Computed values

r2SCAN meta-GGA gives a (1 3 0)-oriented GaZrHf2N surface (space group No. 63) a WF of 3.89 eV.
r2SCAN meta-GGA predicts that a (0 2 1)-oriented Tl5HgTe2 surface (space group No. 55) has a WF of 3.58 eV.
r2SCAN meta-GGA predicts that a (0 0 1)-oriented ZnTi3B4 surface (space group No. 47) has a WF of 4.20 eV.
r2SCAN meta-GGA predicts that a (10-10)-oriented Pd3C surface (space group No. 167) has a WF of 4.66 eV.
r2SCAN meta-GGA gives a (1 3 1)-oriented Ga2Mg4Sr surface (space group No. 65) a WF of 3.71 eV.
r2SCAN meta-GGA predicts that a (2 0 1)-oriented Hg2Sr5 surface (space group No. 15) has a WF of 2.64 eV.
r2SCAN meta-GGA predicts that a (10-11)-oriented Al4Ca3Si6 surface (space group No. 164) has a WF of 3.24 eV.
r2SCAN meta-GGA gives a (10-10)-oriented GaPtMg2 surface (space group No. 194) a WF of 3.80 eV.
r2SCAN meta-GGA predicts that a (1 1 0)-oriented Mn3Ta surface (space group No. 225) has a WF of 4.44 eV.
r2SCAN meta-GGA predicts that a (1 0 0)-oriented Al4Zn2Na surface (space group No. 65) has a WF of 3.89 eV.
Measurements on the (10-10) surface of Os (P63/mmc) find a work function of 5.34 eV (single crystal, (10-10) face). r2SCAN meta-GGA predicts that a (10-10)-oriented Os surface (space group No. 194) has a WF of 5.08 eV.
r2SCAN meta-GGA gives a (1 0 3)-oriented Co4GdB4 surface (space group No. 137) a WF of 4.14 eV.
r2SCAN meta-GGA gives a (1 0 0)-oriented GaFeTa4 surface (space group No. 124) a WF of 4.22 eV.
r2SCAN meta-GGA gives the (331) surface of TaW5 (space group Cmmm) a WF of 4.22 eV.
r2SCAN meta-GGA gives a (1 0 3)-oriented BiSnPt2Ba surface (space group No. 11) a WF of 3.63 eV.
r2SCAN+rVV10 predicts that a (1 0 0)-oriented Sn2InPd surface (space group No. 64) has a WF of 4.68 eV.
r2SCAN meta-GGA predicts that a (0 1 0)-oriented Pd13Te2 surface (space group No. 2) has a WF of 4.75 eV.
r2SCAN meta-GGA gives a (1 1 -1)-oriented Ti2Ce5O12 surface (space group No. 12) a WF of 2.72 eV.
r2SCAN+rVV10 predicts that a (1 0 -2)-oriented Hf3C2O surface (space group No. 12) has a WF of 2.61 eV.
r2SCAN meta-GGA gives the (02-21) surface of Mg2IrCu3 (space group R-3m) a WF of 4.18 eV.
r2SCAN meta-GGA predicts that a (10-10)-oriented Al2Co3Si surface (space group No. 164) has a WF of 4.60 eV.
r2SCAN+rVV10 predicts that the (10-14) surface of AgBi3 (space group R-3m) has a WF of 4.16 eV.
r2SCAN meta-GGA predicts that a (2 1 1)-oriented cubic Laves phase Rh2Y surface has a WF of 3.80 eV.
r2SCAN+rVV10 predicts that a (1 1 -2)-oriented Bi2Pd2Sr surface (space group No. 11) has a WF of 3.99 eV.
r2SCAN meta-GGA gives a (1 1 1)-oriented Pt8DyP2 surface (space group No. 12) a WF of 4.78 eV.
r2SCAN meta-GGA gives a (3 1 -2)-oriented Ti3Hf2C4 surface (space group No. 12) a WF of 3.62 eV.
r2SCAN meta-GGA gives a (10-10)-oriented Zn3Ag2Ba surface (space group No. 191) a WF of 2.13 eV.
r2SCAN meta-GGA predicts that a (2 1 0)-oriented FeSi-type AlPd surface has a WF of 4.50 eV.
r2SCAN meta-GGA gives a (10-12)-oriented IrB3 surface (space group No. 194) a WF of 4.83 eV.
r2SCAN meta-GGA gives the (131) surface of ThWB4 (space group Cmmm) a WF of 3.73 eV.
r2SCAN meta-GGA gives a (4 1 1)-oriented AlCo6Sc12 surface (space group No. 204) a WF of 3.15 eV.
r2SCAN+rVV10 predicts that a (2 0 1)-oriented Sn2Ba3 surface (space group No. 127) has a WF of 2.80 eV.